Calculated properties

formula, symmetry, case, method, V/N [Å3/atom]
monoclinic Ni3SnO5, "Pm, #6", -, r2SCAN+U+rVV10, 10
tetragonal Mn3CuPo4, "I-42m, #121", -, r2SCAN, 33
triclinic TbInZrS5, "P-1, #2", -, r2SCAN+rVV10, 24
rhombohedral ordered Mg0.5Cd0.5Te0.5Se0.5, "R3m, #160", -, r2SCAN+rVV10, 30
Co3Ni3Cu, P4/nmm, -, r2SCAN, 11
orthorhombic Fe2Ge, "Pbcm, #57", without spin polarization, r2SCAN, 11
monoclinic AlRhO3, "C2/m, #12", -, r2SCAN+U, 11
monoclinic Ni2Bi, "C2/m, #12", -, r2SCAN+rVV10, 17
orthorhombic TiW3Si2, "Fdd2, #43", -, r2SCAN, 15
triclinic CuVF4, "P1, #1", -, r2SCAN+U, 12
orthorhombic IrSiP, "Pmn2_1, #31", -, r2SCAN, 15
orthorhombic V12Fe5B2, "Amm2, #38", -, r2SCAN, 12